Calculated properties

We ran r²SCAN on orthorhombic AgPd2(PO4)2 (Fddd, orthorhombic) and found that its average phonon frequency is 443 1/cm, its Θ_D from the first moment of the phonon DOS is 850 K, its largest phonon DOS gap is 265 1/cm, its vibrational zero-point energy is 82.4 meV/atom and its specific heat c_v at 298 K is 0.436 J/(g K). When Ba2GdInSe5 (Cmc21) is calculated with r2SCAN+rVV10, the barium phonon band centre is 86 1/cm, the gadolinium phonon band centre is 103 1/cm, the indium phonon band centre is 121 1/cm and the selenium phonon band centre is 130 1/cm. When YSiBO5 (P31) is calculated with r²SCAN, the yttrium phonon band centre is 168 1/cm, the silicon phonon band centre is 601 1/cm, the boron phonon band centre is 853 1/cm and the oxygen phonon band centre is 535 1/cm. When DyAlO3 (Pnma) is calculated with r²SCAN, the dysprosium phonon band centre is 140 1/cm, the aluminum phonon band centre is 434 1/cm and the oxygen phonon band centre is 476 1/cm. When orthorhombic MgScRhO4 (Imma, orthorhombic) is calculated with r²SCAN, the magnesium phonon band centre is 335 1/cm, the scandium phonon band centre is 279 1/cm, the rhodium phonon band centre is 242 1/cm and the oxygen phonon band centre is 465 1/cm. When trigonal NiPtGeO6 (P-31c, trigonal) is calculated with r2SCAN+U, the nickel phonon band centre is 202 1/cm, the platinum phonon band centre is 205 1/cm, the germanium phonon band centre is 240 1/cm and the oxygen phonon band centre is 478 1/cm. When rhombohedral PdPt4S8 (R-3m, rhombohedral) is calculated with r²SCAN, the palladium phonon band centre is 87 1/cm, the platinum phonon band centre is 144 1/cm and the sulfur phonon band centre is 277 1/cm. When orthorhombic Sr2BN2F (Pnma, orthorhombic) is calculated with r²SCAN, the strontium phonon band centre is 135 1/cm, the boron phonon band centre is 783 1/cm, the nitrogen phonon band centre is 486 1/cm and the fluorine phonon band centre is 242 1/cm. We ran r²SCAN on PtSc6O12 (R-3) and found that its platinum phonon band centre is 202 1/cm, its scandium phonon band centre is 260 1/cm and its oxygen phonon band centre is 427 1/cm. We ran r2SCAN+rVV10 on tetragonal AlPSe4 (P-42c, tetragonal) and found that its aluminum phonon band centre is 309 1/cm, its phosphorus phonon band centre is 373 1/cm and its selenium phonon band centre is 137 1/cm. We ran r2SCAN+U on Sr2MnHfO6 (C2/m) and found that its strontium phonon band centre is 130 1/cm, its manganese phonon band centre is 351 1/cm, its hafnium phonon band centre is 172 1/cm and its oxygen phonon band centre is 412 1/cm. We ran r²SCAN on trigonal AlSiO3 (P-31m, trigonal) and found that its aluminum phonon band centre is 436 1/cm, its silicon phonon band centre is 535 1/cm and its oxygen phonon band centre is 543 1/cm. When triclinic BaCoNb2O8 (P-1, triclinic) is calculated with r2SCAN+U, the barium phonon band centre is 79 1/cm, the cobalt phonon band centre is 349 1/cm, the niobium phonon band centre is 256 1/cm and the oxygen phonon band centre is 437 1/cm. We ran r2SCAN+rVV10 on BaSr5S6 (C2/m) and found that its barium phonon band centre is 99 1/cm, its strontium phonon band centre is 120 1/cm and its sulfur phonon band centre is 198 1/cm. We ran r2SCAN+rVV10 on Au2TeS (Cm) and found that its average phonon frequency is 142 1/cm, its Θ_D from the first moment of the phonon DOS is 272 K, its largest phonon DOS gap is 70 1/cm, its vibrational zero-point energy is 26.4 meV/atom and its specific heat c_v at 298 K is 0.171 J/(g K). When stillwellite-type BaBPO5 is calculated with r²SCAN, the barium phonon band centre is 102 1/cm, the boron phonon band centre is 823 1/cm, the phosphorus phonon band centre is 646 1/cm and the oxygen phonon band centre is 531 1/cm.